Computed values

When MgScGaTiO6 (space group P2/m) is calculated with DFT-r2SCAN, the density is 4.10 g/cm³ and the cohesive energy is 6.08 eV/atom.
When Mg2Ti3Pt23 (space group R-3m) is calculated with DFT-r2SCAN, the magnetic moment is 0.00 μB per atom.
When Sr₅Nb₂O₁₀ (space group P2₁) is calculated with r2SCAN+rVV10, the bulk modulus is 84 GPa.
We ran DFT-r2SCAN on HfGaSn (space group P4/nmm) and found that its density is 9.63 g/cm³, its cohesive energy is 4.29 eV/atom and its states at Fermi level is 0.391 per eV per atom.
We ran r2SCAN+rVV10 on CsLa₇Al₄Ge₄As₂Te₂ (space group R-3m) and found that its shear modulus is 37 GPa and its Young's modulus is 92 GPa.
We ran DFT-r2SCAN on C15 Laves phase BaPd₂(311) surface and found that its surface energy is 0.91 J/m².
We ran r2SCAN+rVV10 on Ru₂VIn (space group Fm-3m) and found that its magnetic moment is 0.00 μB per atom.
When K₄SnSe₄ (space group P-43n) is calculated with r2SCAN+rVV10, the bulk modulus is 21 GPa.